Calculated properties

PBE0-D3(BJ)//ωB97X-D3(BJ) gives gaseous Mo(CO) (name: carbonylmolybdenum) (remark: a ground state's spin is unsure) an adiabatic electron affinity (EA_a) of 0.74 eV.

CCSD(T)//ωB97X-D3(BJ) gives gaseous Sc(NHMe)3 (name: tris(methylamido)scandium) (remark: not checked against measurements; the ion is at best metastable) an adiabatic electron affinity (EA_a) of 0.18 eV and an E(neutral) − E(anion) at the anion's equilibrium geometry of 0.50 eV.

r2SCAN-D4//ωB97X-D3(BJ) predicts that gaseous Hf(GeH3)(NMe2)3 (name: tris(dimethylamido)(germyl)hafnium) (remark: not checked against measurements; the ion is at best metastable; a dipole-bound anion wouldn't show in this basis) has an adiabatic electron affinity (EA_a) of -0.09 eV.

ωB97M-V//ωB97X-D3(BJ) gives gaseous CuO2 (name: copper dioxide) (remark: the double hybrid and the other functionals disagree; a ground state's spin is unsure) an adiabatic electron affinity (EA_a) of 3.33 eV.